Relaxed structures from a DFT study of CoH(PF3)4 adsorbed on Si-terminated CoSi2(111) precovered with 6.1 Si per nm²

They can include metastable forms and reference structures, such as a clean host or a free molecule. Learned potentials proposed many of the starting structures, and made any amorphous part.

A slab (Co48Si105), relaxed in rev-vdW-DF2 with the first 72 atoms held:
153
Lattice="13.1029 0 0 -6.5515 11.3475 0 0 0 27.5" pbc="T T F"
Si 4.368 0 6
Si 10.919 0 6
Si 1.092 1.891 6
Si 7.643 1.891 6
Si -2.184 3.783 6
Si 4.368 3.783 6
Si 1.092 5.674 6
Si 7.643 5.674 6
Si -2.184 7.565 6
Si 4.368 7.565 6
Si -5.46 9.456 6
Si 1.092 9.456 6
Co 2.184 0 6.772
Co 8.735 0 6.772
Co -1.092 1.891 6.772
Co 5.46 1.891 6.772
Co 2.184 3.783 6.772
Co 8.735 3.783 6.772
Co -1.092 5.674 6.772
Co 5.459 5.674 6.772
Co -4.368 7.565 6.772
Co 2.184 7.565 6.772
Co -1.092 9.456 6.772
Co 5.459 9.456 6.772
Si 0 0 7.544
Si 6.551 0 7.544
Si 3.276 1.891 7.544
Si 9.827 1.891 7.544
Si 0 3.783 7.544
Si 6.551 3.783 7.544
Si -3.276 5.674 7.544
Si 3.276 5.674 7.544
Si 0 7.565 7.544
Si 6.551 7.565 7.544
Si -3.276 9.456 7.544
Si 3.276 9.456 7.544
Si 2.184 0 9.088
Si 8.735 0 9.088
Si -1.092 1.891 9.088
Si 5.46 1.891 9.088
Si 2.184 3.783 9.088
Si 8.735 3.783 9.088
Si -1.092 5.674 9.088
Si 5.459 5.674 9.088
Si -4.368 7.565 9.088
Si 2.184 7.565 9.088
Si -1.092 9.456 9.088
Si 5.459 9.456 9.088
Co 0 0 9.861
Co 6.551 0 9.861
Co 3.276 1.891 9.861
Co 9.827 1.891 9.861
Co 0 3.783 9.861
Co 6.551 3.783 9.861
Co -3.276 5.674 9.861
Co 3.276 5.674 9.861
Co 0 7.565 9.861
Co 6.551 7.565 9.861
Co -3.276 9.456 9.861
Co 3.276 9.456 9.861
Si 4.368 0 10.633
Si 10.919 0 10.633
Si 1.092 1.891 10.633
Si 7.643 1.891 10.633
Si -2.184 3.783 10.633
Si 4.368 3.783 10.633
Si 1.092 5.674 10.633
Si 7.643 5.674 10.633
Si -2.184 7.565 10.633
Si 4.368 7.565 10.633
Si -5.46 9.456 10.633
Si 1.092 9.456 10.633
Si 0 0.009 12.173
Si 6.546 0 12.176
Si 3.298 1.88 12.194
Si 9.826 1.909 12.164
Si 0.016 3.788 12.172
Si 6.54 3.793 12.175
Si -3.272 5.7 12.171
Si 3.272 5.678 12.194
Si 0.003 7.556 12.169
Si 6.545 7.576 12.18
Si 3.257 9.447 12.179
Si -3.27 9.457 12.183
Co 1.121 1.893 12.932
Co 7.626 1.899 12.93
Co -2.164 3.825 12.942
Co 7.633 5.681 12.931
Co 1.06 9.445 12.949
Co -5.47 9.473 12.938
Co 4.361 11.332 12.927
Co 4.362 3.787 12.953
Co 1.088 5.677 12.958
Co -2.151 7.58 12.98
Co 4.365 7.568 12.956
Co -2.17 11.333 12.983
Si -1.088 1.892 13.614
Si 8.73 0.009 13.664
Si 5.458 1.902 13.74
Si 2.177 3.782 13.742
Si 8.748 3.794 13.673
Si 5.463 5.671 13.746
Si -4.367 7.57 13.666
Si 2.182 7.571 13.713
Si 5.453 9.455 13.736
Si -4.371 11.346 13.728
Si -1.072 5.695 13.784
Si -1.09 9.467 13.813
Si 7.62 1.964 15.225
Si -2.121 3.844 15.244
Si 7.627 5.654 15.241
Si 7.615 9.422 15.236
Si 1.087 9.482 15.239
Si 4.351 11.307 15.244
Si 4.363 0.015 15.29
Si 1.059 1.891 15.254
Si 4.332 3.8 15.263
Si 1.107 5.69 15.262
Si 4.412 7.54 15.262
Si -2.13 7.586 15.279
Co 8.688 0.051 15.947
Co 11.958 1.897 15.856
Co -4.341 7.544 15.943
Co 8.81 3.795 15.969
Co 2.231 7.59 16.004
Co -4.414 11.344 16.04
Co 5.441 1.933 16.061
Co 2.135 3.787 16.07
Co 5.49 5.645 16.084
Co 5.473 9.441 16.073
Co -1.032 5.707 16.208
Co -1.092 9.462 16.279
Si 3.246 1.889 16.681
Si 9.853 1.874 16.707
Si 3.287 5.672 16.681
Si -3.361 9.484 16.677
Si 13.056 0.021 16.82
Si 6.55 0.119 16.773
Si 9.807 5.67 16.762
Si 0.155 7.605 16.837
Si 6.561 7.553 16.789
Si 3.307 9.473 16.79
Si -0.029 3.695 16.864
Si 6.572 3.771 16.88
Si -1.04 1.812 18.2
Si 8.711 7.544 18.243
Si 2.191 11.075 18.217
Si 8.616 3.66 18.262
Si -1.496 6.201 18.384
Si 0.09 9.618 18.426
Si -2.013 8.63 18.533
Si 9.788 1.698 19.223
Si 9.539 5.561 19.454

A slab (Co48Si105), relaxed in rev-vdW-DF2 with the first 72 atoms held:
153
Lattice="13.1029 0 0 -6.5515 11.3475 0 0 0 27.5" pbc="T T F"
Si 4.368 0 6
Si 10.919 0 6
Si 1.092 1.891 6
Si 7.643 1.891 6
Si -2.184 3.783 6
Si 4.368 3.783 6
Si 1.092 5.674 6
Si 7.643 5.674 6
Si -2.184 7.565 6
Si 4.368 7.565 6
Si -5.46 9.456 6
Si 1.092 9.456 6
Co 2.184 0 6.772
Co 8.735 0 6.772
Co -1.092 1.891 6.772
Co 5.46 1.891 6.772
Co 2.184 3.783 6.772
Co 8.735 3.783 6.772
Co -1.092 5.674 6.772
Co 5.459 5.674 6.772
Co -4.368 7.565 6.772
Co 2.184 7.565 6.772
Co -1.092 9.456 6.772
Co 5.459 9.456 6.772
Si 0 0 7.544
Si 6.551 0 7.544
Si 3.276 1.891 7.544
Si 9.827 1.891 7.544
Si 0 3.783 7.544
Si 6.551 3.783 7.544
Si -3.276 5.674 7.544
Si 3.276 5.674 7.544
Si 0 7.565 7.544
Si 6.551 7.565 7.544
Si -3.276 9.456 7.544
Si 3.276 9.456 7.544
Si 2.184 0 9.088
Si 8.735 0 9.088
Si -1.092 1.891 9.088
Si 5.46 1.891 9.088
Si 2.184 3.783 9.088
Si 8.735 3.783 9.088
Si -1.092 5.674 9.088
Si 5.459 5.674 9.088
Si -4.368 7.565 9.088
Si 2.184 7.565 9.088
Si -1.092 9.456 9.088
Si 5.459 9.456 9.088
Co 0 0 9.861
Co 6.551 0 9.861
Co 3.276 1.891 9.861
Co 9.827 1.891 9.861
Co 0 3.783 9.861
Co 6.551 3.783 9.861
Co -3.276 5.674 9.861
Co 3.276 5.674 9.861
Co 0 7.565 9.861
Co 6.551 7.565 9.861
Co -3.276 9.456 9.861
Co 3.276 9.456 9.861
Si 4.368 0 10.633
Si 10.919 0 10.633
Si 1.092 1.891 10.633
Si 7.643 1.891 10.633
Si -2.184 3.783 10.633
Si 4.368 3.783 10.633
Si 1.092 5.674 10.633
Si 7.643 5.674 10.633
Si -2.184 7.565 10.633
Si 4.368 7.565 10.633
Si -5.46 9.456 10.633
Si 1.092 9.456 10.633
Si 6.569 0.026 12.178
Si 3.286 1.911 12.163
Si 9.84 1.905 12.181
Si -0.008 3.792 12.183
Si 6.556 3.801 12.175
Si -3.27 5.679 12.176
Si 3.246 5.678 12.179
Si -0.012 7.559 12.181
Si 6.575 7.564 12.179
Si -3.278 9.437 12.177
Si 3.276 9.476 12.172
Si -6.531 11.321 12.173
Co 4.362 0.009 12.888
Co 10.945 0.001 12.943
Co 1.107 1.888 12.898
Co 4.36 3.795 12.948
Co 4.368 7.577 12.888
Co 1.092 9.461 12.933
Co 7.663 1.93 12.968
Co -2.184 3.798 12.983
Co 1.057 5.676 13
Co 7.66 5.674 12.978
Co -2.185 7.568 12.979
Co -5.439 9.429 13.012
Si 8.753 0.021 13.689
Si -1.077 1.897 13.69
Si 5.473 1.911 13.696
Si 2.168 3.794 13.729
Si 5.459 5.686 13.678
Si 2.173 7.574 13.699
Si 5.471 9.444 13.728
Si -1.086 9.478 13.687
Si -4.359 11.332 13.706
Si 8.749 3.801 13.788
Si -1.118 5.688 13.801
Si -4.348 7.54 13.805
Si 4.363 0.053 15.104
Si 1.136 1.835 15.109
Si 4.32 7.562 15.108
Si 4.321 3.785 15.228
Si 1.106 9.504 15.22
Si 4.435 11.318 15.229
Si 7.66 1.943 15.279
Si -2.171 3.758 15.278
Si 7.609 5.647 15.273
Si 1.032 5.7 15.312
Si -2.144 7.64 15.273
Si 7.673 9.4 15.316
Co 8.805 0.05 15.989
Co -0.96 1.841 16.004
Co 5.442 1.873 16.028
Co 5.36 5.707 15.979
Co 2.211 7.587 16.036
Co -1.091 9.614 16.003
Co 2.219 0.02 16.085
Co 2.095 3.72 16.088
Co 5.436 9.346 16.092
Co 8.748 3.794 16.2
Co -1.163 5.757 16.21
Co -4.301 7.483 16.207
Si 3.308 1.937 16.649
Si 3.193 5.609 16.639
Si 6.702 0.054 16.654
Si 9.946 1.821 16.73
Si -0.058 3.811 16.719
Si 6.436 3.792 16.717
Si 6.56 7.504 16.724
Si 0.055 7.718 16.73
Si -3.26 9.475 16.719
Si 3.232 9.534 16.654
Si 6.535 11.23 16.668
Si 9.818 5.622 16.894
Si 4.267 7.571 17.838
Si 4.53 0.041 17.854
Si 1.046 1.845 17.854
Si 9.789 3.349 18.471
Si 7.76 4.391 18.524
Si -1.288 4.66 18.51
Si 7.913 6.789 18.487
Si -1.184 6.937 18.525
Si -3.306 8.059 18.567

A slab (Co48Si105), relaxed in rev-vdW-DF2 with the first 72 atoms held:
153
Lattice="13.1029 0 0 -6.5515 11.3475 0 0 0 27.5" pbc="T T F"
Si 4.368 0 6
Si 10.919 0 6
Si 1.092 1.891 6
Si 7.643 1.891 6
Si -2.184 3.783 6
Si 4.368 3.783 6
Si 1.092 5.674 6
Si 7.643 5.674 6
Si -2.184 7.565 6
Si 4.368 7.565 6
Si -5.46 9.456 6
Si 1.092 9.456 6
Co 2.184 0 6.772
Co 8.735 0 6.772
Co -1.092 1.891 6.772
Co 5.46 1.891 6.772
Co 2.184 3.783 6.772
Co 8.735 3.783 6.772
Co -1.092 5.674 6.772
Co 5.459 5.674 6.772
Co -4.368 7.565 6.772
Co 2.184 7.565 6.772
Co -1.092 9.456 6.772
Co 5.459 9.456 6.772
Si 0 0 7.544
Si 6.551 0 7.544
Si 3.276 1.891 7.544
Si 9.827 1.891 7.544
Si 0 3.783 7.544
Si 6.551 3.783 7.544
Si -3.276 5.674 7.544
Si 3.276 5.674 7.544
Si 0 7.565 7.544
Si 6.551 7.565 7.544
Si -3.276 9.456 7.544
Si 3.276 9.456 7.544
Si 2.184 0 9.088
Si 8.735 0 9.088
Si -1.092 1.891 9.088
Si 5.46 1.891 9.088
Si 2.184 3.783 9.088
Si 8.735 3.783 9.088
Si -1.092 5.674 9.088
Si 5.459 5.674 9.088
Si -4.368 7.565 9.088
Si 2.184 7.565 9.088
Si -1.092 9.456 9.088
Si 5.459 9.456 9.088
Co 0 0 9.861
Co 6.551 0 9.861
Co 3.276 1.891 9.861
Co 9.827 1.891 9.861
Co 0 3.783 9.861
Co 6.551 3.783 9.861
Co -3.276 5.674 9.861
Co 3.276 5.674 9.861
Co 0 7.565 9.861
Co 6.551 7.565 9.861
Co -3.276 9.456 9.861
Co 3.276 9.456 9.861
Si 4.368 0 10.633
Si 10.919 0 10.633
Si 1.092 1.891 10.633
Si 7.643 1.891 10.633
Si -2.184 3.783 10.633
Si 4.368 3.783 10.633
Si 1.092 5.674 10.633
Si 7.643 5.674 10.633
Si -2.184 7.565 10.633
Si 4.368 7.565 10.633
Si -5.46 9.456 10.633
Si 1.092 9.456 10.633
Si 6.569 0.023 12.185
Si 3.281 1.903 12.16
Si 9.85 1.901 12.18
Si -0.011 3.795 12.177
Si 6.553 3.799 12.178
Si 3.243 5.674 12.179
Si 9.827 5.665 12.178
Si -0.012 7.552 12.182
Si 6.572 7.559 12.179
Si -3.279 9.439 12.177
Si 3.284 9.474 12.17
Si -6.529 11.323 12.175
Co 4.362 0.011 12.918
Co 10.946 0.001 12.947
Co 1.098 1.898 12.886
Co 4.369 7.573 12.886
Co 1.104 9.457 12.924
Co 7.674 1.93 12.963
Co -2.178 3.791 12.988
Co 4.347 3.791 12.956
Co 1.06 5.667 13.01
Co 7.655 5.678 12.984
Co -2.194 7.555 12.962
Co 7.657 9.428 12.995
Si -1.087 9.472 13.644
Si 8.753 0.019 13.692
Si -1.073 1.894 13.715
Si 5.475 1.909 13.659
Si 2.166 3.786 13.75
Si 5.455 5.68 13.687
Si 2.175 7.569 13.7
Si 5.473 9.443 13.733
Si -4.353 11.331 13.707
Si 8.754 3.807 13.79
Si -1.118 5.687 13.799
Si -4.351 7.55 13.801
Si 1.15 1.815 15.075
Si 4.318 7.557 15.1
Si 4.365 0.072 15.207
Si 4.301 3.787 15.245
Si 1.129 9.494 15.215
Si 4.416 11.317 15.23
Si 7.702 1.952 15.286
Si -2.16 3.751 15.281
Si 1.047 5.672 15.319
Si 7.619 5.676 15.282
Si -2.159 7.625 15.256
Si 7.666 9.411 15.298
Co 5.506 1.941 15.939
Co -1.058 9.549 15.91
Co 8.78 0.047 15.997
Co 5.351 5.718 15.991
Co 2.226 7.557 16.041
Co -0.95 1.835 16.05
Co 2.1 3.636 16.148
Co 5.409 9.334 16.095
Co -4.411 11.344 16.089
Co 8.78 3.828 16.202
Co -1.168 5.753 16.203
Co -4.307 7.552 16.216
Si 6.595 0.044 16.599
Si 9.932 1.823 16.736
Si 6.466 3.822 16.695
Si -0.074 3.852 16.73
Si 3.182 5.572 16.656
Si 6.557 7.513 16.734
Si 0.062 7.713 16.702
Si 3.209 9.532 16.673
Si -3.183 9.563 16.718
Si 6.478 11.189 16.688
Si 3.475 1.898 16.839
Si 9.812 5.68 16.896
Si 1.042 1.898 17.627
Si 4.263 7.559 17.827
Si 2.652 0.3 18.459
Si 9.793 3.338 18.486
Si 7.798 4.44 18.495
Si -1.296 4.667 18.527
Si -1.17 6.942 18.507
Si 7.907 6.856 18.524
Si -3.272 8.082 18.502

A slab (Co48Si105), relaxed in rev-vdW-DF2 with the first 72 atoms held:
153
Lattice="13.1029 0 0 -6.5515 11.3475 0 0 0 27.5" pbc="T T F"
Si 4.368 0 6
Si 10.919 0 6
Si 1.092 1.891 6
Si 7.643 1.891 6
Si -2.184 3.783 6
Si 4.368 3.783 6
Si 1.092 5.674 6
Si 7.643 5.674 6
Si -2.184 7.565 6
Si 4.368 7.565 6
Si -5.46 9.456 6
Si 1.092 9.456 6
Co 2.184 0 6.772
Co 8.735 0 6.772
Co -1.092 1.891 6.772
Co 5.46 1.891 6.772
Co 2.184 3.783 6.772
Co 8.735 3.783 6.772
Co -1.092 5.674 6.772
Co 5.459 5.674 6.772
Co -4.368 7.565 6.772
Co 2.184 7.565 6.772
Co -1.092 9.456 6.772
Co 5.459 9.456 6.772
Si 0 0 7.544
Si 6.551 0 7.544
Si 3.276 1.891 7.544
Si 9.827 1.891 7.544
Si 0 3.783 7.544
Si 6.551 3.783 7.544
Si -3.276 5.674 7.544
Si 3.276 5.674 7.544
Si 0 7.565 7.544
Si 6.551 7.565 7.544
Si -3.276 9.456 7.544
Si 3.276 9.456 7.544
Si 2.184 0 9.088
Si 8.735 0 9.088
Si -1.092 1.891 9.088
Si 5.46 1.891 9.088
Si 2.184 3.783 9.088
Si 8.735 3.783 9.088
Si -1.092 5.674 9.088
Si 5.459 5.674 9.088
Si -4.368 7.565 9.088
Si 2.184 7.565 9.088
Si -1.092 9.456 9.088
Si 5.459 9.456 9.088
Co 0 0 9.861
Co 6.551 0 9.861
Co 3.276 1.891 9.861
Co 9.827 1.891 9.861
Co 0 3.783 9.861
Co 6.551 3.783 9.861
Co -3.276 5.674 9.861
Co 3.276 5.674 9.861
Co 0 7.565 9.861
Co 6.551 7.565 9.861
Co -3.276 9.456 9.861
Co 3.276 9.456 9.861
Si 4.368 0 10.633
Si 10.919 0 10.633
Si 1.092 1.891 10.633
Si 7.643 1.891 10.633
Si -2.184 3.783 10.633
Si 4.368 3.783 10.633
Si 1.092 5.674 10.633
Si 7.643 5.674 10.633
Si -2.184 7.565 10.633
Si 4.368 7.565 10.633
Si -5.46 9.456 10.633
Si 1.092 9.456 10.633
Si 6.569 0.027 12.187
Si 3.283 1.906 12.165
Si 9.851 1.9 12.181
Si -0.009 3.795 12.176
Si 6.557 3.799 12.18
Si -3.27 5.665 12.181
Si 3.239 5.676 12.176
Si -0.012 7.555 12.183
Si 6.575 7.56 12.179
Si -3.28 9.443 12.178
Si 3.292 9.481 12.172
Si -6.526 11.328 12.172
Co 4.362 0.014 12.916
Co 1.1 1.899 12.888
Co 4.353 3.799 12.94
Co 4.367 7.568 12.879
Co 1.106 9.46 12.921
Co 10.958 0.006 12.964
Co 7.671 1.928 12.967
Co -2.176 3.785 12.991
Co 1.054 5.67 13.007
Co 7.662 5.676 12.982
Co -2.196 7.559 12.96
Co 7.654 9.433 12.998
Si -1.086 9.471 13.645
Si 8.758 0.02 13.692
Si -1.071 1.894 13.726
Si 5.472 1.914 13.685
Si 2.167 3.791 13.747
Si 5.462 5.679 13.681
Si 2.173 7.57 13.696
Si 5.47 9.436 13.724
Si -4.355 11.331 13.71
Si 8.755 3.804 13.793
Si -1.124 5.688 13.8
Si -4.356 7.556 13.805
Si 1.151 1.824 15.074
Si 4.314 7.537 15.091
Si 4.384 0.057 15.201
Si 4.313 3.793 15.224
Si 1.133 9.495 15.212
Si 7.691 1.948 15.29
Si -2.151 3.743 15.289
Si 1.042 5.678 15.316
Si 7.627 5.67 15.278
Si -2.158 7.63 15.253
Si -5.449 9.447 15.307
Si 4.442 11.311 15.255
Co -1.046 9.549 15.914
Co 8.785 0.044 15.991
Co 5.496 1.933 15.986
Co 5.367 5.705 15.983
Co 2.221 7.554 16.032
Co 2.2 0.045 16.089
Co -0.91 1.813 16.079
Co 2.099 3.677 16.137
Co 5.396 9.313 16.061
Co 8.784 3.814 16.201
Co -1.184 5.754 16.207
Co -4.301 7.565 16.205
Si 6.601 0.05 16.622
Si 9.944 1.82 16.726
Si 3.424 1.903 16.696
Si 6.464 3.815 16.722
Si -0.072 3.861 16.739
Si 3.2 5.586 16.661
Si 6.56 7.508 16.72
Si 0.064 7.708 16.703
Si 3.211 9.52 16.659
Si -3.178 9.577 16.708
Si 9.791 5.678 16.892
Si 6.457 11.134 16.86
Si 1.083 1.931 17.628
Si 4.272 7.552 17.826
Si 9.805 3.323 18.497
Si 7.828 4.458 18.487
Si -1.303 4.677 18.529
Si 7.927 6.874 18.507
Si -1.182 6.953 18.5
Si -3.273 8.128 18.512
Si -4.853 11.108 18.474

A slab (Co49F12HP4Si105), relaxed in rev-vdW-DF2 with the first 72 atoms held:
171
Lattice="13.1029 0 0 -6.5515 11.3475 0 0 0 32.5" pbc="T T F"
Si 4.368 0 6
Si 10.919 0 6
Si 1.092 1.891 6
Si 7.643 1.891 6
Si -2.184 3.783 6
Si 4.368 3.783 6
Si 1.092 5.674 6
Si 7.643 5.674 6
Si -2.184 7.565 6
Si 4.368 7.565 6
Si -5.46 9.456 6
Si 1.092 9.456 6
Co 2.184 0 6.772
Co 8.735 0 6.772
Co -1.092 1.891 6.772
Co 5.46 1.891 6.772
Co 2.184 3.783 6.772
Co 8.735 3.783 6.772
Co -1.092 5.674 6.772
Co 5.459 5.674 6.772
Co -4.368 7.565 6.772
Co 2.184 7.565 6.772
Co -1.092 9.456 6.772
Co 5.459 9.456 6.772
Si 0 0 7.544
Si 6.551 0 7.544
Si 3.276 1.891 7.544
Si 9.827 1.891 7.544
Si 0 3.783 7.544
Si 6.551 3.783 7.544
Si -3.276 5.674 7.544
Si 3.276 5.674 7.544
Si 0 7.565 7.544
Si 6.551 7.565 7.544
Si -3.276 9.456 7.544
Si 3.276 9.456 7.544
Si 2.184 0 9.088
Si 8.735 0 9.088
Si -1.092 1.891 9.088
Si 5.46 1.891 9.088
Si 2.184 3.783 9.088
Si 8.735 3.783 9.088
Si -1.092 5.674 9.088
Si 5.459 5.674 9.088
Si -4.368 7.565 9.088
Si 2.184 7.565 9.088
Si -1.092 9.456 9.088
Si 5.459 9.456 9.088
Co 0 0 9.861
Co 6.551 0 9.861
Co 3.276 1.891 9.861
Co 9.827 1.891 9.861
Co 0 3.783 9.861
Co 6.551 3.783 9.861
Co -3.276 5.674 9.861
Co 3.276 5.674 9.861
Co 0 7.565 9.861
Co 6.551 7.565 9.861
Co -3.276 9.456 9.861
Co 3.276 9.456 9.861
Si 4.368 0 10.633
Si 10.919 0 10.633
Si 1.092 1.891 10.633
Si 7.643 1.891 10.633
Si -2.184 3.783 10.633
Si 4.368 3.783 10.633
Si 1.092 5.674 10.633
Si 7.643 5.674 10.633
Si -2.184 7.565 10.633
Si 4.368 7.565 10.633
Si -5.46 9.456 10.633
Si 1.092 9.456 10.633
Si 0.001 0.008 12.172
Si 6.546 0 12.176
Si 3.3 1.881 12.194
Si 9.826 1.909 12.164
Si 0.017 3.789 12.172
Si 6.541 3.793 12.175
Si -3.272 5.701 12.171
Si 3.273 5.678 12.194
Si 0.004 7.556 12.169
Si 6.544 7.576 12.18
Si 3.257 9.446 12.179
Si -3.27 9.457 12.183
Co 1.122 1.893 12.93
Co 7.626 1.898 12.93
Co -2.163 3.825 12.941
Co 7.633 5.681 12.931
Co -5.47 9.473 12.938
Co 4.361 11.331 12.926
Co 4.363 3.788 12.953
Co 1.089 5.678 12.958
Co -2.15 7.581 12.981
Co 4.366 7.568 12.958
Co 1.06 9.445 12.95
Co -2.17 11.333 12.985
Si -1.086 1.891 13.608
Si 8.73 0.008 13.665
Si 5.459 1.903 13.742
Si 2.178 3.782 13.74
Si 8.748 3.794 13.671
Si 5.464 5.671 13.749
Si -4.367 7.57 13.665
Si 2.182 7.571 13.715
Si 5.454 9.454 13.738
Si -4.371 11.346 13.728
Si -1.071 5.695 13.784
Si -1.089 9.468 13.815
Si 7.62 1.964 15.225
Si -2.122 3.845 15.242
Si 7.627 5.654 15.241
Si 7.615 9.423 15.237
Si 1.087 9.483 15.241
Si 4.35 11.304 15.244
Si 4.365 0.016 15.292
Si 1.06 1.89 15.252
Si 4.333 3.8 15.262
Si 1.109 5.692 15.262
Si 4.412 7.54 15.265
Si -2.128 7.588 15.28
Co 11.956 1.894 15.846
Co 8.688 0.052 15.948
Co -4.34 7.544 15.941
Co 8.81 3.795 15.967
Co 2.232 7.591 16.005
Co -4.413 11.345 16.041
Co 5.443 1.935 16.064
Co 2.136 3.786 16.067
Co 5.491 5.645 16.09
Co 5.474 9.441 16.076
Co -1.031 5.709 16.209
Co -1.089 9.464 16.283
Si 3.247 1.89 16.682
Si 9.855 1.875 16.706
Si 3.287 5.67 16.681
Si -3.359 9.485 16.679
Si 13.056 0.023 16.822
Si 6.551 0.121 16.776
Si -0.035 3.694 16.85
Si 9.807 5.669 16.757
Si 0.157 7.604 16.842
Si 6.564 7.554 16.788
Si 3.308 9.474 16.795
Si 6.573 3.772 16.887
Si -1.049 1.818 18.191
Si 8.722 7.547 18.239
Si 2.192 11.083 18.22
Si 8.622 3.667 18.257
Si -1.505 6.213 18.38
Si 0.094 9.62 18.432
Si -2.014 8.643 18.54
Si 9.79 1.707 19.229
Si 9.539 5.566 19.458
H 4.266 4.441 19.819
F 1.349 5.034 19.774
F 3.985 7.283 19.823
F 1.872 2.713 19.922
F 5.278 1.849 20.138
F 6.197 6.6 20.357
P 2.123 4.043 20.733
P 4.731 6.415 20.908
F 6.937 3.222 21.144
P 5.389 2.933 21.278
Co 4.05 4.508 21.301
F 0.977 3.858 21.808
F 4.792 7.507 22.051
F 5.475 1.944 22.511
P 3.775 4.676 23.349
F 2.796 5.777 23.895
F 3.211 3.447 24.148
F 5.014 4.997 24.262

A slab (Co49F12HP4Si105), relaxed in rev-vdW-DF2 with the first 72 atoms held:
171
Lattice="13.1029 0 0 -6.5515 11.3475 0 0 0 32.5" pbc="T T F"
Si 4.368 0 6
Si 10.919 0 6
Si 1.092 1.891 6
Si 7.643 1.891 6
Si -2.184 3.783 6
Si 4.368 3.783 6
Si 1.092 5.674 6
Si 7.643 5.674 6
Si -2.184 7.565 6
Si 4.368 7.565 6
Si -5.46 9.456 6
Si 1.092 9.456 6
Co 2.184 0 6.772
Co 8.735 0 6.772
Co -1.092 1.891 6.772
Co 5.46 1.891 6.772
Co 2.184 3.783 6.772
Co 8.735 3.783 6.772
Co -1.092 5.674 6.772
Co 5.459 5.674 6.772
Co -4.368 7.565 6.772
Co 2.184 7.565 6.772
Co -1.092 9.456 6.772
Co 5.459 9.456 6.772
Si 0 0 7.544
Si 6.551 0 7.544
Si 3.276 1.891 7.544
Si 9.827 1.891 7.544
Si 0 3.783 7.544
Si 6.551 3.783 7.544
Si -3.276 5.674 7.544
Si 3.276 5.674 7.544
Si 0 7.565 7.544
Si 6.551 7.565 7.544
Si -3.276 9.456 7.544
Si 3.276 9.456 7.544
Si 2.184 0 9.088
Si 8.735 0 9.088
Si -1.092 1.891 9.088
Si 5.46 1.891 9.088
Si 2.184 3.783 9.088
Si 8.735 3.783 9.088
Si -1.092 5.674 9.088
Si 5.459 5.674 9.088
Si -4.368 7.565 9.088
Si 2.184 7.565 9.088
Si -1.092 9.456 9.088
Si 5.459 9.456 9.088
Co 0 0 9.861
Co 6.551 0 9.861
Co 3.276 1.891 9.861
Co 9.827 1.891 9.861
Co 0 3.783 9.861
Co 6.551 3.783 9.861
Co -3.276 5.674 9.861
Co 3.276 5.674 9.861
Co 0 7.565 9.861
Co 6.551 7.565 9.861
Co -3.276 9.456 9.861
Co 3.276 9.456 9.861
Si 4.368 0 10.633
Si 10.919 0 10.633
Si 1.092 1.891 10.633
Si 7.643 1.891 10.633
Si -2.184 3.783 10.633
Si 4.368 3.783 10.633
Si 1.092 5.674 10.633
Si 7.643 5.674 10.633
Si -2.184 7.565 10.633
Si 4.368 7.565 10.633
Si -5.46 9.456 10.633
Si 1.092 9.456 10.633
Si 0.002 0.009 12.172
Si 6.546 0 12.176
Si 3.3 1.881 12.194
Si 9.825 1.91 12.164
Si 0.017 3.79 12.171
Si 6.54 3.794 12.175
Si -3.272 5.702 12.171
Si 3.272 5.679 12.194
Si 0.004 7.556 12.169
Si 6.544 7.577 12.18
Si 3.256 9.447 12.179
Si -3.27 9.458 12.184
Co 1.123 1.894 12.931
Co 7.625 1.899 12.93
Co -2.163 3.826 12.94
Co 7.633 5.682 12.93
Co -5.47 9.473 12.939
Co 4.36 11.332 12.925
Co 4.361 3.788 12.953
Co 1.09 5.678 12.958
Co -2.15 7.582 12.982
Co 4.365 7.569 12.957
Co 1.059 9.445 12.95
Co -2.17 11.334 12.985
Si -1.086 1.892 13.604
Si 2.18 0 13.729
Si 8.729 0.009 13.665
Si 5.458 1.904 13.743
Si 2.177 3.783 13.745
Si 8.748 3.795 13.669
Si 5.463 5.672 13.746
Si -4.367 7.571 13.667
Si 2.182 7.572 13.716
Si 5.454 9.455 13.737
Si -1.071 5.696 13.783
Si -1.089 9.47 13.816
Si 7.619 1.965 15.224
Si -2.12 3.848 15.241
Si 7.627 5.656 15.24
Si 7.615 9.423 15.238
Si 1.087 9.484 15.241
Si 4.348 11.303 15.243
Si 4.364 0.018 15.293
Si 1.058 1.892 15.253
Si 4.33 3.802 15.262
Si 1.109 5.692 15.263
Si 4.411 7.541 15.264
Si -2.127 7.59 15.281
Co 11.953 1.895 15.84
Co 8.687 0.053 15.948
Co -4.34 7.545 15.944
Co 2.138 -0.001 16.041
Co 8.812 3.797 15.964
Co 2.232 7.591 16.007
Co 5.442 1.938 16.065
Co 2.133 3.787 16.077
Co 5.49 5.646 16.084
Co 5.473 9.442 16.074
Co -1.03 5.709 16.208
Co -1.089 9.466 16.285
Si 3.245 1.892 16.685
Si 9.852 1.876 16.704
Si 3.287 5.671 16.684
Si -3.36 9.486 16.681
Si 13.056 0.023 16.821
Si 6.55 0.125 16.778
Si 9.809 5.671 16.758
Si 0.156 7.607 16.843
Si 6.563 7.554 16.787
Si 3.307 9.474 16.796
Si -0.037 3.693 16.858
Si 6.576 3.775 16.88
Si 12.041 1.814 18.18
Si 8.721 7.55 18.244
Si 2.193 11.086 18.219
Si 8.63 3.671 18.254
Si -1.499 6.217 18.376
Si 0.095 9.625 18.432
Si -2.013 8.648 18.543
Si 9.793 1.708 19.233
Si 9.555 5.566 19.458
H 3.925 4.009 19.739
F 4.134 6.889 19.9
F 4.177 1.176 20.009
F 1.237 5.083 19.952
F 6.255 5.835 20.087
F 6.304 2.187 20.299
F 1.219 2.732 20.339
P 4.864 5.844 20.829
P 4.865 2.241 20.948
P 1.878 4.032 20.943
Co 3.92 4.054 21.238
F 5.254 6.834 22
F 0.874 4.239 22.147
F 5.159 1.286 22.176
P 3.979 4.125 23.309
F 5.375 4.135 24.033
F 3.328 5.35 24.046
F 3.3 2.971 24.131
